First-principles data

r2SCAN meta-GGA predicts that V7Co (Im-3m) has a density of states within about 0.4 eV of the Fermi energy of 1.252 states/eV per atom.
r2SCAN+rVV10 gives Y$_4$SnBi$_2$ (I$\bar{4}$2d, no. 122) a density of states within about 0.4 eV of the Fermi energy of 0.854 states/eV per atom.
HSE12s predicts that a neutral interstitial C atom in NbW$_3$Al$_2$N$_6$ (P1, no. 1) (36 atoms/cell) has a density of states within about 0.4 eV of the Fermi energy of 0.166 states/eV per atom.
OFR2 predicts that a Si-on-As substitution in Ba$_2$As (Pnma, no. 62) (1 out of 8) has a density of states within about 0.4 eV of the Fermi energy of 0.754 states/eV per atom.